Task: estimate the PBEsol result for MgSc2Zr (P4/mmm).
Answer: formation energy -0.05 eV/atom

Q: What does rVV10 give for RhPd2In3 (P4/mmm)?
A: The volume is 18.1 Å³/atom.

Q: What does MGGAC give for K2MgTe2 (Ibam)?
A: The hole mass (harmonic mean over directions) is 2.029 m_e.

Q: What does HSE06 give for CsKIn2Pb2 (P4mm) (remark: doubtful)?
A: The density of states within about 0.2 eV of the Fermi level is 0.106 states/eV per atom.

Q: What does HSE12s give for Ni2AuGa (P4/mmm)?
A: The density of states within about 0.2 eV of the Fermi level is 0.188 states/eV per atom and the mean Fermi velocity is 4.842 10⁵ m/s.

Q: What does LDA give for CaNi4AsP2 (P4/mmm)?
A: The volume is 13.2 Å³/atom.

Task: estimate the PET-OMat-S (machine-learned potential) result for Sr4AsP11 (P1) (on the lattice of Ba4AsP11).
Answer: lowest optical phonon at the zone centre (negative if imaginary) 36.01 cm⁻¹

Task: estimate the PET-OMat-S (machine-learned potential) result for Mg2SeTe (R3m) (-1.2% biaxial strain in the (0001) plane).
Answer: lowest optical phonon at the zone centre (negative if imaginary) 40.52 cm⁻¹